DFT results

compound, functional, remark, result
R-3m Ca2PI(10-14) on F-43m YNiBi(110), r2SCAN+rVV10 with HSE06 band edges, -, valence band lineup (Ca2PI measured from YNiBi) -1.47 eV; conduction band lineup (Ca2PI measured from YNiBi) 0.64 eV
C2/m Lu2Si2O7(010) on Pnma SnSe(100), r2SCAN+rVV10 with HSE06 band edges, -, valence band lineup (Lu2Si2O7 measured from SnSe) -3.14 eV; conduction band lineup (Lu2Si2O7 measured from SnSe) 2.60 eV
"P-4m2 InGaP2(001) [zincblende (100)] on I-42d ZnGeAs2(100), fit 3", r2SCAN+rVV10 with dielectric-dependent hybrid r2SCAN band edges, not checked against measurements, valence band lineup (InGaP2 measured from ZnGeAs2) -0.51 eV; conduction band lineup (InGaP2 measured from ZnGeAs2) 0.41 eV
film of R3c ZnSnO3 (11-20) on F-43m AlP (110), r2SCAN+rVV10 with HSE06 band edges, -, valence band lineup (ZnSnO3 measured from AlP) -1.62 eV; conduction band lineup (ZnSnO3 measured from AlP) -0.74 eV
film of Fm-3m Li2Te (110) on Pnma NdRhO3 (001), r2SCAN+rVV10 with HSE06 band edges, 4f levels left out, valence band lineup (Li2Te measured from NdRhO3) 0.27 eV; conduction band lineup (Li2Te measured from NdRhO3) 0.93 eV
film of I-42d CdGeAs2 (110) on I-42d ZnSnAs2 (110), r2SCAN+rVV10, not checked against measurements, valence band lineup (CdGeAs2 measured from ZnSnAs2) -0.06 eV; conduction band lineup (CdGeAs2 measured from ZnSnAs2) -0.22 eV
film of Fd-3m Ge (111) on P-3m1 SrMg2Sb2 (0001), r2SCAN+rVV10 with HSE06 band edges, -, valence band lineup (Ge measured from SrMg2Sb2) 0.28 eV; conduction band lineup (Ge measured from SrMg2Sb2) -0.34 eV
film of P-3m1 La2O2Se (0001) on Pbcn MgTe2O5 (010), r2SCAN+rVV10 with HSE06 band edges, -, valence band lineup (La2O2Se measured from MgTe2O5) 1.16 eV; conduction band lineup (La2O2Se measured from MgTe2O5) 1.15 eV
film of Pnma Sb2Se3 (100) on P6_3mc ZnS (10-10) [4H polytype], r2SCAN+rVV10 with HSE06 band edges, -, valence band lineup (Sb2Se3 measured from ZnS) 0.46 eV; conduction band lineup (Sb2Se3 measured from ZnS) -1.64 eV
"film of F-43m InP (110) on F-43m CdSe (110), fit 2", r2SCAN+rVV10, this method missed its lab check, valence band lineup (InP measured from CdSe) 0.39 eV; conduction band lineup (InP measured from CdSe) 0.53 eV
film of Ia-3 Gd2O3 (110) on F-43m InP (110), r2SCAN+rVV10 with HSE06 band edges, 4f levels left out, valence band lineup (Gd2O3 measured from InP) -1.89 eV; conduction band lineup (Gd2O3 measured from InP) 2.12 eV
Fm-3m LiCl(100) on P63mc InN(10-10), r2SCAN+rVV10 with HSE06 band edges, -, valence band lineup (LiCl measured from InN) -2.33 eV; conduction band lineup (LiCl measured from InN) 4.88 eV
F-43m CuBr(110) on P-4m2 AlInAs2(100) [zincblende (110)], r2SCAN+rVV10, not checked against measurements, valence band lineup (CuBr measured from AlInAs2) 0.15 eV; conduction band lineup (CuBr measured from AlInAs2) -0.11 eV
film of P4/nmm SrTiN2 (001) on C2/m In2Si2O7 (110), r2SCAN+rVV10 with HSE06 band edges, -, valence band lineup (SrTiN2 measured from In2Si2O7) 2.80 eV; conduction band lineup (SrTiN2 measured from In2Si2O7) -0.06 eV
"film of F-43m AlAs (110) on P-4m2 InGaAs2 (100) [zincblende (110)], fit 2", r2SCAN+rVV10 with dielectric-dependent hybrid r2SCAN band edges, not checked against measurements, valence band lineup (AlAs measured from InGaAs2) -0.88 eV; conduction band lineup (AlAs measured from InGaAs2) 0.77 eV
film of I4_1/a HfGeO4 (001) on P-3m1 Pr2O2Se (0001), r2SCAN+rVV10 with HSE06 band edges, 4f levels left out, valence band lineup (HfGeO4 measured from Pr2O2Se) -3.34 eV; conduction band lineup (HfGeO4 measured from Pr2O2Se) -0.10 eV